DFT results

Al6Si5 in R-3c
functional: HSE06
frequency of the lowest Γ-point optical mode (negative values denote imaginary frequencies): 76.84 1/cm

CdHgSe3Zn in Imm2
functional: Stillinger-Weber (force field)
frequency of the lowest Γ-point optical mode (negative values denote imaginary frequencies): 60.19 1/cm

Ge4MoNbTi6 in C2/m
functional: PET-OMat-S (machine-learned potential)
frequency of the lowest Γ-point optical mode (negative values denote imaginary frequencies): 96.78 1/cm

D022 Ni3Ta in I4/mmm, -3.6% equibiaxial strain in (001)
functional: PBEsol
frequency of the lowest Γ-point optical mode (negative values denote imaginary frequencies): 152.5 1/cm

As4BeGe2Zn in I-4, +1% uniaxial strain parallel to [110]
functional: SevenNet-l3i5+D3(BJ) (machine-learned potential)
frequency of the lowest Γ-point optical mode (negative values denote imaginary frequencies): 70.11 1/cm

In3GaP4 in Pmm2
functional: PBEsol
frequency of the lowest Γ-point optical mode (negative values denote imaginary frequencies): 61.38 1/cm
average lattice thermal conductivity at 300 K: 36.74 W m-1 K-1
κl,avg (300 K, no isotope scattering): 37.30 W m-1 K-1

Au2HfRh in P4/mmm
functional: HSE06
frequency of the lowest Γ-point optical mode (negative values denote imaginary frequencies): 71.41 1/cm

Pd2Ti3Zn in P4mm
functional: PBEsol
frequency of the lowest Γ-point optical mode (negative values denote imaginary frequencies): 89.29 1/cm

Ir2Si in P-62m
functional: PET-OMat-S (machine-learned potential)
frequency of the lowest Γ-point optical mode (negative values denote imaginary frequencies): 19.14 1/cm

Pb2Pt in Fm-3m
functional: HSE06
frequency of the lowest Γ-point optical mode (negative values denote imaginary frequencies): 94.31 1/cm

N3WY in R3c, -3% uniaxial strain parallel to [11-20]
functional: r2SCAN
frequency of the lowest Γ-point optical mode (negative values denote imaginary frequencies): 104.3 1/cm
average high-frequency dielectric constant: 10.75
long-wavelength refractive index n∞ averaged over polarisation directions: 3.279

omega-Nb in P6/mmm, +3% uniaxial strain along [1-100], other dimensions held
functional: GFN1-xTB (tight binding)
frequency of the lowest Γ-point optical mode (negative values denote imaginary frequencies): -110.2 1/cm

AlMoV4 in P4/mmm, at 2 gigapascals
functional: MACE-MPA-0 (machine-learned potential)
frequency of the lowest Γ-point optical mode (negative values denote imaginary frequencies): 90.74 1/cm

Ba2GeO4 in Fddd, on the lattice of Ba2SiO4
functional: r2SCAN
frequency of the lowest Γ-point optical mode (negative values denote imaginary frequencies): 27.31 1/cm
average high-frequency dielectric constant: 3.311
long-wavelength refractive index n∞ averaged over polarisation directions: 1.820
measured: unstrained Ba2GeO4 (orthorhombic, Pnma): refractive index 1.83 (at 589 nm, least principal value)

N3Sc4 in I4/mmm
functional: SevenNet-0 (machine-learned potential)
frequency of the lowest Γ-point optical mode (negative values denote imaginary frequencies): 184.3 1/cm

Al4BInP6 in P3m1
functional: PBEsol
frequency of the lowest Γ-point optical mode (negative values denote imaginary frequencies): 45.52 1/cm